crystal; symmetry; system; functional; result
Rh2O3(II)-type In2O3; -; uniaxially strained by +0.75% along [010]; r2SCAN meta-GGA; "energy relative to the unstrained cell 0.464 meV/atom; uniaxial stress, positive in tension 1.614 GPa"
palmierite-type Ba3Nb2O8; R-3m; -2% biaxial strain in the (10-10) plane; SevenNet-0 (machine-learned potential); "energy relative to the unstrained cell 5.884 meV/atom; mean in-plane stress, positive in tension -2.635 GPa"
RuGa2; Fddd; (100) biaxial strain, ε = +1%; r2SCAN-L; "energy relative to the unstrained cell 1.935 meV/atom; mean in-plane stress, positive in tension 3.151 GPa"
SnSi5C6; P3m1; (0001) biaxial strain, ε = -0.8%; PET-OMat-S+D3(BJ) (machine-learned potential); "energy relative to the unstrained cell 2.307 meV/atom; mean in-plane stress, positive in tension -4.171 GPa"
Al3PAs2; P3m1; (0001) biaxial strain, ε = +1.6%; DFT (PBEsol); "energy relative to the unstrained cell 5.687 meV/atom; mean in-plane stress, positive in tension 2.551 GPa"
Sc2InN3; I4/mmm; +2.25% biaxial strain in (001), no Poisson relaxation; PET-MAD-S 1.6 (machine-learned potential); "energy relative to the unstrained cell 15.42 meV/atom; mean in-plane stress, positive in tension 8.763 GPa"
InGaAs2; Cm; +0.75% biaxial strain in the (001) plane; r2SCAN+rVV10; "energy relative to the unstrained cell 1.008 meV/atom; mean in-plane stress, positive in tension 0.844 GPa"
Cs3RbAu2P2; Pm; (001) biaxial strain, ε = +3%; DFT (PBEsol); "energy relative to the unstrained cell 2.498 meV/atom; mean in-plane stress, positive in tension 0.380 GPa"
NbRh2Hg; I4/mmm; (001) biaxial strain, ε = -2%; SevenNet-l3i5 (machine-learned potential); "energy relative to the unstrained cell 2.630 meV/atom; mean in-plane stress, positive in tension -1.514 GPa"
In2GaAlSe4; C2; (001) biaxial strain, ε = +1.5%; DFT (PBEsol); "energy relative to the unstrained cell 1.768 meV/atom; mean in-plane stress, positive in tension 0.688 GPa"
AcHgO6I; P312; (10-10) biaxial strain, ε = +1%; DFT (PBEsol); "energy relative to the unstrained cell 1.081 meV/atom; mean in-plane stress, positive in tension 1.109 GPa"
BaZrF6; Cmme; (001) biaxial strain, ε = -1.5%; mBEEF; "energy relative to the unstrained cell 2.562 meV/atom; mean in-plane stress, positive in tension -1.604 GPa"